{"compound": "freestanding Hf0.5Zr0.5O2 membrane with (110) faces and 8 cation layers, derived from the polar oIII polymorph (Pca2_1)", "system": "polarization along the c axis, alternating Hf/Zr layers, coverage of 3 HCl per 37 Å² on each surface", "method": "one-shot HSE06 on r2SCAN+rVV10 orbitals and geometries", "remark": "not checked against measurements; sensitive to the arrangement of H; the k-mesh can miss a band edge", "E_vac − E_CBM(bulk) averaged over both faces [eV]": 3.60}
{"compound": "a free-standing (110) film of 8 cation layers cut from polar orthorhombic (Pca21) ZrO2", "system": "polar axis c, in-plane lattice relaxed, with areas as cut, bare", "method": "one-shot HSE06 on r2SCAN+rVV10 orbitals and geometries", "remark": "not checked against measurements; the k-mesh can miss a band edge", "E_vac − E_CBM(bulk) averaged over both faces [eV]": 1.31}
{"compound": "freestanding HfO2 membrane with (011) faces and 12 cation layers, derived from the polar oIII polymorph (Pca2_1)", "system": "polar direction c, 37 Å² surface cell with 1 F⁻ attached to the positive face and 1 O exchanged for F on the negative face", "method": "one-shot HSE06 on r2SCAN+rVV10 orbitals and geometries", "remark": "not checked against measurements; the k-mesh can miss a band edge", "electron affinity E_vac − EC (bulk EC, surface with positive bound polarization charge) [eV]": 3.30, "E_vac − E_CBM(bulk) at the negative polar face [eV]": 1.04}
{"compound": "freestanding anatase (I41/amd) TiO2 (100) slab with 8 cation layers", "system": "2×1 surface supercell (72 Å²), each surface carrying 4 substitutional NH on O sites", "method": "r2SCAN+rVV10", "remark": "not checked against measurements; sensitive to the arrangement of H; the k-mesh can miss a band edge", "E_vac − E_CBM(bulk) averaged over both faces [eV]": 4.10}
{"compound": "unsupported (100) nanosheet of 6 cation layers taken from the θ polymorph of Al2O3 (C2/m)", "system": "planes indexed in a 11.8 × 2.9 × 5.6 Å lattice, (2×1) surface mesh, loading of 3 HF/33 Å² on each face", "method": "one-shot HSE06 on r2SCAN+rVV10 orbitals and geometries", "remark": "not checked against measurements; some molecules are loosely bound and turn easily; sensitive to the arrangement of H; the k-mesh can miss a band edge", "E_vac − E_CBM(bulk) averaged over both faces [eV]": 2.33}